Calculated properties

We ran RPBE//r2SCAN+rVV10 on the etch step (*O)3SiF + HCl(g) → (*O)2SiClF + *OH (HCl breaking the Si-O back bond) on α-cristobalite SiO₂(101) with 4.9 single Si-OH groups per nm² (surface area of 1.63 nm² per cell) (remark: r2SCAN+rVV10 missed its lab check on barriers) and found that its activation barrier (from the adsorbed state) is 1.62 eV, its transition-state energy (relative to the separated reactants) is 1.45 eV and its reverse barrier is 0.06 eV. We ran RPBE//r2SCAN+rVV10 on the etch step (*Si)SiF3 + HCl(g) → *SiH + SiClF3(g) (HCl breaking the last Si-Si back bond) on Si(111), with one H on each top Si atom (1.15 nm² cell) (remark: r2SCAN+rVV10 missed its lab check on barriers) and found that its activation barrier (from the adsorbed state) is 1.90 eV, its transition-state energy (relative to the separated reactants) is 1.94 eV, its reverse barrier (from the adsorbed products) is 2.64 eV and its overall barrier (largest rise from any state to a later one, desorption included) is 1.94 eV.